{"compound": "gas-phase reaction Ga(SiCl3)Cl2 → GaCl2 + SiCl3", "method": "PBE0-D3(BJ)", "Ga-Si internuclear distance to the outgoing ligand in the undissociated reactant [Å]": 2.385, "sum of Wiberg-Mayer bond orders to the leaving ligand": 0.81, "inverse compliance constant of the breaking bond [N/m]": 148, "atoms-in-molecules (AIM) charge on the leaving ligand in the reactant [e]": -0.06, "electronic dissociation energy with fragments kept at their geometries in the reactant [kJ mol⁻¹]": 273}